DFT results

Crystal; Symmetry; System; Theory; Remark; Result
monoclinic HfO2; P21/c; S on O's site next to a vacancy of Hf, charge -1, spin 1/2, on the O site with 3 Hf at a mean 2.08 Å, about C1 symmetry, nucleus: O with 3 Hf at 2.03 to 2.18 Å, 5.01 Å from the atom with the most spin; DD-PBE0 on HSE06 geometries; this charge is never the stable one; "isotropic ¹⁷O hyperfine coupling a -2.49 MHz; axial ¹⁷O hyperfine coupling b (A∥ = a + 2b) -1.60 MHz; net spin on the atom (in its Voronoi cell) 0.009 electrons"
alpha-Al2O3; R-3c; Ge_Al-C_Al, charge +1, spin 1/2, about C3 symmetry, nucleus: O with 1 C at 1.39 Å and 3 Al at 1.97 to 2.16 Å, 1.39 Å from the atom with the most spin, mean of 3 alike; DD-PBE0 on HSE06 geometries; -; "isotropic ¹⁷O hyperfine coupling a -15.6 MHz; axial ¹⁷O hyperfine coupling b (A∥ = a + 2b) -13.7 MHz; quadrupole coupling eQVzz/h of ¹⁷O -9.15 MHz; net spin on the atom (in its Voronoi cell) 0.066 electrons"
m-O2Zr; -; Ta_Zr-Ga_Zr, charge +1, spin 1/2, about C1 symmetry, nucleus: O with 3 Zr at 2.04 to 2.19 Å, 2.74 Å from the atom with the most spin; DD-PBE0 on HSE06 geometries; a lower, rearranged state exists; "isotropic ¹⁷O hyperfine coupling a -9.57 MHz; axial ¹⁷O hyperfine coupling b (A∥ = a + 2b) -9.17 MHz; net spin on the atom (in its Voronoi cell) 0.052 electrons"